Within RPBE, B replacing Si at the (113) twin boundary of C54-type TiSi2 (1.4 solute atoms per nm², with a the shortest axis and c the longest) (remark: not checked against measurements) is found to have a segregation energy relative to the equivalent site in bulk TiSi2 (negative if bound), most stable site of -1.58 eV.